Task: estimate the ωB97M-V//ωB97X-D3(BJ) result for gaseous RuO(CH3O)F3.
Answer: spin-state energy of the triplet with respect to the singlet 36.0 kJ mol⁻¹

Q: What does PBE0-D3(BJ)//ωB97X-D3(BJ) give for gaseous WH2(PH2)Cp?
A: The spin-state energy of the triplet with respect to the singlet is 17.1 kJ mol⁻¹.

Task: estimate the PBE0-D3(BJ)//ωB97X-D3(BJ) result for gaseous RhO(CH2CHCH2)(CO)2 (remark: a species has a lower, rearranged form).
Answer: spin-state energy of the triplet with respect to the singlet 24.3 kJ mol⁻¹

Task: estimate the ωB97M-V//ωB97X-D3(BJ) result for gaseous RuH(CH3O)Cl2(CO)2.
Answer: spin-state energy of the triplet with respect to the singlet 32.3 kJ mol⁻¹